Calculated properties

## amorphous InGaZnO4 (cooled at 270 K/ps), O atom (neighbours Zn at 1.93 Å (which has 4 O), Zn at 1.99 Å (5 O), Zn at 2.03 Å (6 O), In at 2.09 Å (5 O)), defect-free, quenched sample 7, 1 eV broadening, energy scale calibrated to ZnO's measured peak
r2SCAN with a full core hole results
remark: not checked against measurements; a learned potential made the glass
σ<sub>peak</sub> (O K-edge absorption, 1st of 3 peaks): 1.10 Mb
σ<sub>peak</sub> (O K-edge, 2nd of 3 peaks): 0.81 Mb
oxygen K-edge X-ray absorption cross section at peak 3 of 3: 0.72 Mb